Simulation summary

| crystal | system | method | remark | ¹¹⁵In quadrupole coupling C_Q (eQV_zz/h) [MHz] | asymmetry η_Q of the quadrupole coupling tensor |
|---|---|---|---|---|---|
| amorphous InGaZnO4 (cooled at 270 K/ps) | In atom (with a share of the trapped electrons; neighbours O at 2.09, 2.14, 2.15 and 2.44 Å; nearest metal In at 2.86 Å; 2.17 Å from the defect) at an O vacancy (charge 0; the missing O was bonded to 2 In and 1 Ga; nearest metals In at 1.0 Å, In at 2.2 Å, Ga at 2.9 Å, Ga at 3.4 Å and Zn at 3.7 Å) | DFT-r2SCAN | such values missed their lab check, which had only other elements; a learned potential made the glass; the structure isn't a minimum in HSE06 | -184 | 0.68 |